PBEsol predicts that a (11-20) film of CoPdNi (about 8 Å thick, with Fe for the outermost Pd) has a mean distance to the closest neighbouring atom of 2.371 Å, a height difference Δz between the highest and lowest atoms of 6.295 Å and a distance from a substituent to the closest unsubstituted atom of the slab of 2.462 Å. PBEsol predicts that the (110) surface plane of TaWMo$_{2}$ (Fm$\bar{3}$m) (4.5 Å film) has a mean distance to the closest neighbouring atom of 2.580 Å, an extent of the slab's atomic coordinates along the surface normal of 2.285 Å and a minimum distance between any two atoms of 2.554 Å. PBE predicts that the (001) surface plane of MgZnO$_{2}$ (I4$_{1}$/amd) (6.5 Å film) has a mean distance to the closest neighbouring atom of 2.123 Å, an extent of the slab's atomic coordinates along the surface normal of 4.430 Å and a minimum distance between any two atoms of 2.087 Å. PBE gives the (010) surface plane of marcasite FeTe$_{2}$ (Pnnm) (9.4 Å film) (remark: doubtful) a mean distance to the closest neighbouring atom of 2.499 Å, an extent of the slab's atomic coordinates along the surface normal of 8.164 Å and a minimum distance between any two atoms of 2.430 Å.